DFT results

At the DD-RSH-CAM level, interstitial Si in wurtzite CdS (P63mc) (remark: the guest may have taken a host atom's site) shows a shortest Si–S bond length, q = +4 of 2.12 Å.